Compound & Symmetry & System & Functional & Remark & Result \\
\hline
rhombohedral YOF & R-3m & As on F's site, in the growth that favours it most, with chemical potentials relative to the elements of 0 eV for As and -4.97 eV for F & r2SCAN with HSE06 band edges & not checked against measurements & formation energy with Fermi level at valence band top (charge +2) -0.66 eV; formation energy with Fermi level at valence band top (charge +1) 2.36 eV; formation energy with Fermi level at valence band top (charge 0) 5.83 eV; formation energy with Fermi level at valence band top (charge -1) 9.74 eV; formation energy with Fermi level at valence band top (charge -2) 14.04 eV; formation energy with Fermi level in mid gap 5.68 eV \\
gaseous TaCl2Br2⁻ & - & triplet, anion of: dibromodichlorotantalum & ωB97X-D3(BJ) & - & Hirshfeld charge on the Ta atom 0.28 e; Hirshfeld charge on each Cl atom -0.31 e; Hirshfeld charge on each Br atom -0.32 e; Hirshfeld spin population on the Ta atom 1.57; Hirshfeld spin population on each Cl atom 0.10; Hirshfeld spin population on each Br atom 0.11 \\
gaseous hexacarbonylchromium (Cr(CO)6) & - & C atom (bonded to O and Cr; one of 6 alike), isolated molecule & PBEsol ΔSCF on r2SCAN+rVV10 geometries & - & core-level C 1s binding energy (from the vacuum level, calibrated to one measured line) 293.56 eV; core-level C 1s binding-energy shift (relative to C bonded to 4 H in gaseous CH4) 2.72 eV \\
bare α-Al2O3(0001) & - & ordered monolayer of the phosphonic acid C18H39O3P (R-PO(OH)2 → RPO3H* + H*, R = octadecyl, H* on a surface anion), 5.11 molecules per nm², 1 per cell & BEEF-vdW on rev-vdW-DF2 geometries & not checked against measurements; protons moved, so the layer isn't quite the equation's product; includes a rearrangement of the surface & reaction energy per molecule (from the uncoated surface and the gas, negative if favourable) -3.71 eV \\
the gas-phase dissociation BCl2(PH3)⁺ → BCl2⁺ + PH3 & - & - & ωB97M-V//ωB97X-D3(BJ) & not checked against measurements & dissociation energy at 0 K 1.95 eV \\
amorphous SiO2 with 4.1 OH per nm² & - & RuO4 adsorbed on a full inhibitor layer of acetic acid (bound by AcOH + OH* → C2H3O2* + H2O; 3.4 per nm²), less one molecule per cell,, 1.45 nm² cell & transition-state theory on HSE06-D3(BJ)//r2SCAN+rVV10 & not checked against measurements; one patch of a glass that a learned potential made; the slab has a lower form; with estimated vibrations & Arrhenius activation energy of molecular desorption (250 °C) 0.43 eV; log10 of the rate constant of molecular desorption in s⁻¹ (150 °C) 10.3; log10 of the rate constant of molecular desorption in s⁻¹ (250 °C) 11.3; log10 of the rate constant of molecular desorption in s⁻¹ (350 °C) 11.9 \\
gaseous ReO2F2 & - & name: difluorodioxorhenium & ωB97M-V//ωB97X-D3(BJ) & not checked against measurements; unsure, as CCSD(T) disagrees & vertical ionization energy 10.39 eV \\
SiClCH3 adsorbed on Ni/Si-terminated NiSi(111) & - & - & RPBE//rev-vdW-DF2 & the same calculation in rev-vdW-DF2 missed its lab check & formation energy (against CH4(g), SiH4(g), HCl(g) and H2(g)) -0.85 eV \\
the gas-phase reaction WF6 → WF5 + F & - & - & a collision-limit estimate on ωB97M-V//PBE0-D3(BJ) with Lindemann falloff & not checked against measurements & log10 of an upper bound on the rate constant in s⁻¹ (300 °C, in 100 Pa of N2) -24.4 \\
gas-phase dissociative electron attachment e⁻ + Ir(thd)(CO) → Ir(CO) + thd⁻ & - & thd: 2,2,6,6-tetramethyl-3,5-heptanedionato & B2GP-PLYP-D3(BJ)//ωB97X-D3(BJ) & not checked against measurements & thermochemical threshold energy at 0 K 0.96 eV \\
w-AlN:Y with Y at 8.33% of cation sites & - & (0001) film at -3% biaxial strain, one quasi-random Al44Y4N48 cell, single domain & PBEsol & not checked against measurements & piezoelectric constant e33 1.18 C/m²; piezoelectric constant e31 -0.82 C/m²; piezoelectric constant e15 -0.61 C/m²; piezoelectric constant e31,f of a clamped film -1.21 C/m² \\
C(OH)$_2$ + O⁺ + 2e⁻ channel in the electron ionization of gas-phase CO(OH)$_2$ & - & parent molecule: carbonic acid & ωB97M-V//ωB97X-D3(BJ) & - & thermochemical threshold energy at 0 K 20.46 eV \\